Task: estimate the r2SCAN+rVV10 result for single Sb atom on free-standing monolayer 1H-WSe2 with a single W vacancy (adsorption from the upper side, 80 sheet atoms per supercell).
Answer: highest occupied eigenvalue aligned to the electrostatic vacuum potential on the atom's side -4.73 eV and E_LUMO vs. vacuum level on the side with the atom -4.23 eV

Q: What does RPBE//rev-vdW-DF2 give for Sc7P3 [P63mc] (remark: not checked against measurements)?
A: The harmonic Gibbs free energy of formation at 200 °C from solid Sc and black phosphorus is -0.940 eV/atom, the harmonic Gibbs free energy of formation at 300 °C from solid Sc and black phosphorus is -0.938 eV/atom and the harmonic Gibbs free energy of formation at 400 °C from solid Sc and black phosphorus is -0.936 eV/atom.

Task: estimate the r2SCAN on r2SCAN+rVV10 geometries result for a surface Si atom (bonded to 3 N, and to F of the adsorbate; 1.5 Å below the adsorbate-free surface's top heavy atom) beside reacted F2 (split into FH2N (with NH2 from the slab, with no bond to the surface) and F (on Si)) on NH2/NH-terminated β-Si3N4(0001) with 6.0 NH2 nm⁻² and 6.0 NH nm⁻² (adsorbed at an areal density of 0.67/nm²) (remark: other products may be lower).
Answer: net Bader charge of the silicon atom in the ground state 3.13 e and final-state partial charge on Si from Bader analysis, including the charge of the core hole 3.20 e

Q: What does transition-state theory on optB88-vdW//r2SCAN+rVV10 give for the reaction Ru(chd)(CO)3 → C9H7O3Ru* + H* (by C-H scission, on the surface's metal atoms; Ru(chd)(CO)3 = tricarbonyl(1,3-cyclohexadiene)ruthenium) at a full inhibitor layer of butanethiol (bound by BuSH → C4H9S* + ½ H2; 5.6 per nm²) on bare TiN(100) slab (supercell area 1.78 nm², p_gas = 10 Pa) (remark: not checked against measurements; from a constrained structure, not a true saddle; its electronic state is in doubt; the final products' energy is unknown; the inhibitors move aside, over an unknown barrier; the reference layer relaxed to a lower form; with estimated vibrations)?
A: The log10 of net reaction events per site per second at 150 °C, disregarding competing reactions is -60.7, the log10 of net reaction events per site per second at 250 °C, disregarding competing reactions is -49.5 and the log10 of net reaction events per site per second at 350 °C, disregarding competing reactions is -41.8.

Q: What does rev-vdW-DF2 give for solid Hf(C13H21)(C7H7) (C13H21 has SMILES CC(C)(C)c1cc[c-](C(C)(C)C)c1, C7H7 has SMILES C1=CC=C[CH-]C=C1) (molecular crystal, P21/c symmetry, primitive-cell Z = 4, hypothetical structure with the Zr analogue as template)?
A: The mean Hf–C bond distance is 2.377 Å, the shortest intermolecular d(C···H) is 2.46 Å, the shortest H···H contact between neighboring molecules is 2.10 Å and the shortest C···C contact between neighboring molecules is 3.41 Å.

Q: What does r2SCAN ΔSCF on r2SCAN+rVV10 geometries give for a surface Ga atom (bonded to 4 O; 4.6 Å below the adsorbate-free surface's top heavy atom) beside the adsorbed product of the step O-H* + O-Mg(C5H5)* → (O)2Mg* + CpH (earlier: MgCp2 binds at O-H and loses Cp as CpH) on amorphous InGaZnO4 with 6.9 OH groups/nm² (adsorbed at an areal density of 0.86/nm²) (remark: its lab check passed, but had no case like this; one small patch, and a learned potential made the glass; the surface is metastable, as it has a lower form; the product may have lower forms)?
A: The Ga 2p3/2 BE shift from the substrate signal is 0.07 eV, the Ga 2p3/2 CLS in the initial-state approximation, relative to the substrate peak is 0.07 eV and the final-state (screening) contribution to the Ga 2p3/2 binding energy shift from the substrate line is 0.00 eV.

Q: What does rev-vdW-DF2 give for substitutional Ag at a lattice site 0.8 Å below the stepped Ru(10-15) surface?
A: The vertical position of Ag above the clean surface's outermost atoms is -0.30 Å, the Δr(Ag) relative to the lattice site is 0.51 Å, the distance between Ag and the closest Ru atom is 2.76 Å, the QTAIM charge of Ag is -0.12 e and the Δr_max (host atoms) is 0.08 Å.

Q: What does r2SCAN+rVV10 give for a Pca2_1 HfO2 (001) slab in vacuum (12 cation layers) (polarization along c, per 26 Å² cell: 2 H2O on each side, 1 H⁺ removed from the positive side and added to the negative side) (remark: not checked against measurements; sensitive to the arrangement of H; the k-mesh can miss a band edge)?
A: The electron affinity from the bulk CBM at the positive polar surface is 1.34 eV and the electron affinity from the bulk CBM at the negative polar surface is 0.03 eV.

Task: estimate the harmonic transition-state theory on r2SCAN+rVV10//rev-vdW-DF2 result for the reaction MoH2Cp2* → MoH2(Cp)* + (Cp)* on Mo(110) precovered with 11.4 O per nm² (surface cell area 1.75 nm²) (remark: the same calculation in rev-vdW-DF2 missed its lab check on clean surfaces' barriers; the layer has a lower arrangement that the search missed; the barrier may be far too high, as the path may not begin at the reactant's lowest pose; may be too fast, as any rise to the separated fragments isn't counted).
Answer: log₁₀ of the forward rate constant k_f (s⁻¹) at 200 °C -8.0, log₁₀ of the forward rate constant k_f (s⁻¹) at 300 °C -4.2, log₁₀ of the forward rate constant k_f (s⁻¹) at 400 °C -1.5 and log10 of the reactive sticking coefficient at 300 °C, neglecting site blocking by the layer -2.7

Task: estimate the PBE0-D3(BJ)/SMD//B3LYP-D4 with no outer waters and a literature proton hydration energy result for [BiF(H2O)7]²⁺ = [BiF(OH)(H2O)3]⁺ + 3 H2O + H⁺ (aqueous) (remark: the same calculation in ωB97M-V/SMD missed its lab check; the method's mean absolute error on like measurements is 4.1 log units).
Answer: acidity constant pK_a at 25 °C -1.0

Q: What does ωB97M-V//r2SCAN+rVV10 give for SiH2Cl2(ads) on bare monoclinic-phase ZrO2(-111) (associative (non-dissociative) adsorption at 0.75 nm⁻²) (remark: not checked against measurements; at best metastable, as a reacted form is lower in r2SCAN+rVV10)?
A: The E_ads (negative for stable adsorption) is -1.60 eV.

Q: What does PBE0-D3(BJ) give for the gas-phase reaction RhBr3 → RhBr2 + Br (remark: a ground state's spin is unsure)?
A: The d(Rh-Br) to the leaving ligand in the reactant is 2.287 Å, the overall Wiberg-Mayer bond order between the leaving ligand and the rest of the complex is 0.92, the relaxed force constant (1/compliance constant) of the scissile bond is 244 N/m, the Q_Bader(L), L = leaving ligand, reactant geometry is -0.22 e and the vertical electronic dissociation energy (unrelaxed fragments) is 244 kJ mol⁻¹.

Task: estimate the r2SCAN with semicore states result for an O atom (bonded to 4 In at 2.14 to 2.34 Å) in In2O3 (amorphous) (quenched, defect-free, sample ID 4) (remark: such values missed their lab check; a learned potential made the glass).
Answer: ¹⁷O QCC (C_Q) 2.20 MHz

Q: What does transition-state theory on optB88-vdW//r2SCAN+rVV10 give for the reaction [C2H5S]* + HfCl4 → Cl* + [C2H5S]HfCl3* at a full inhibitor layer of diethyl sulfide (bound by Et2S → C2H5S* + C2H5*; 2.7 per nm²) on bare W(110) slab (supercell area 1.48 nm², p_gas = 10 Pa) (remark: not checked against measurements; an unconfirmed saddle; with estimated vibrations)?
A: The decadic logarithm of the rate coefficient in s⁻¹ for reaction out of the adsorbed state at 250 °C is 10.4.

Task: estimate the PBEsol result for interstitial C at the Σ9 (221)[1-10] symmetric tilt grain boundary in CsCl-type RuAl (1 solute atom per 0.80 nm²) (remark: not checked against measurements).
Answer: most negative segregation energy from an interstitial site in bulk RuAl (negative if segregation is favoured) -0.97 eV

Q: What does RPBE//r2SCAN+rVV10 give for the reaction Zr* + 4 F* + 3 H(Me2amd)(g) → ZrF(Me2amd)3(g) + 3 HF(g) (Me2amd = N,N'-dimethylacetamidinate) at the added Zr atom (originally bonded to 6 F) on β-ZrF4(100) + 1 ZrF4 unit (1.54 nm² surface cell) (remark: r2SCAN+rVV10 missed its lab check on which materials etch)?
A: The overall reaction energy per atom removed is 2.40 eV.

Task: estimate the transition-state theory on rev-vdW-DF2//r2SCAN+rVV10 result for the reaction MoOCl4 → MoOCl2* + Cl* + Cl* (in which further bonds part too) on bare C54-phase TiSi2(001) (supercell area 1.57 nm², p_gas = 10 Pa) (remark: this method missed its lab check on sticking probabilities; a lower, reacted state exists; an upper limit; no saddle was found; other bonds change too; the slab has a lower form).
Answer: log10 of net reaction events per site per second at 150 °C, disregarding competing reactions 4.2, log10 of net reaction events per site per second at 250 °C, disregarding competing reactions 4.2, log10 of net reaction events per site per second at 350 °C, disregarding competing reactions 4.1 and log10 of net reaction events per site per second at 450 °C, disregarding competing reactions 4.1

Task: estimate the r2SCAN ΔSCF result for an O atom (bonded to 3 Hf at 2.12 to 2.42 Å and 1 Ti at 2.14 Å; 2.5 Å from the defect's centre; 2.2 Å into the amorphous HfO2 from the electrode's outer plane) at an O vacancy (4.3 Å into the amorphous HfO2 from the electrode's outer plane) in a stack of amorphous HfO2 sandwiched between TiN(001) electrodes (remark: atoms' shifts narrowly missed their lab check; one small model of the interface; the stack has a lower, rebuilt form; the oxide's binding energies are probably too high).
Answer: E_B(O 1s) relative to E_F, calibrated to one measured peak 530.98 eV

Task: estimate the scalar-relativistic r2SCAN result for a pair of neutral Y and Lu atoms in vacuum (lowest electronic state found, classical scattering, repulsive part of the potential, Lu projectile on a stationary Y target, lab-frame energy) (remark: not checked against measurements).
Answer: nuclear stopping cross-section S_n(E) at E = 297 eV 657 eV Å², nuclear stopping cross-section S_n(E) at E = 890 eV 1270 eV Å², nuclear stopping cross-section S_n(E) at E = 2968 eV 2410 eV Å² and nuclear stopping cross-section S_n(E) at E = 8904 eV 4020 eV Å²

Q: What does ωB97M-V//ωB97X-D3(BJ) give for the gas-phase dissociative ionization e⁻ + BuPO3H2 → CH3CHCH2CH2P(O)(OH)2 + H⁺ + 2 e⁻ (parent molecule: butylphosphonic acid) (remark: not checked against measurements)?
A: The thermochemical onset at 0 K is 17.63 eV.

Q: What does r2SCAN with HSE06 band edges give for a Zn_Hf center in ordered Hf0.5Zr0.5O2 [Cmmm] (chemical potentials referenced to the elemental phases) (remark: not checked against measurements)?
A: The energy of defect formation with the Fermi level at the gap centre is 7.26 eV and the stable charge state q at midgap E_F is -2 e.

Task: estimate the DD-PBE0 result for chlorine incorporated in place of oxygen in an amorphous oxide of In, Ga and Zn in the atomic ratio 2:3:1 (O site with bonds of 1.86 Å to Ga, 2.05 Å to Zn, and 2.10 and 2.30 Å to In before substitution) (remark: a learned potential made the glass; not checked against measurements; one site in one model).
Answer: ΔE_rxn of O vacancy filling (½Cl2 reference, charge 0 → +1, E_F = E_C, negative when favored) -0.46 eV and ΔE_rxn of O vacancy filling (½Cl2 reference, charge +2 → +1, E_F = E_C, negative when favored) -0.64 eV

Q: What does CCSD(T)//ωB97X-D3(BJ) give for the vapor-phase elimination of atomic F from MoF3Cl3 to give MoF2Cl3 (remark: not checked against measurements; some of this molecule's thresholds have a large triples correction)?
A: The BDE at 0 K is 3.02 eV.

Task: estimate the r2SCAN result for an O atom (bonded to 2 In and 1 Zn; 3.75 Å from the defect) at an O vacancy holding one H (charge -1; as H on metal; the missing O was bonded to 1 In, 1 Ga and 2 Zn; nearest metals In at 1.4 Å, In at 2.1 Å, In at 2.1 Å, Zn at 3.0 Å and Ga at 3.4 Å) in amorphous In-Ga-Zn oxide (In:Ga:Zn = 4:2:3) (remark: such values missed their lab check; a learned potential made the glass; metals trap two of the electrons, and in HSE06 such forms are almost never as stable as charge +1).
Answer: ¹⁷O QCC (C_Q) 5.34 MHz and asymmetry η_Q of the quadrupole coupling tensor 0.57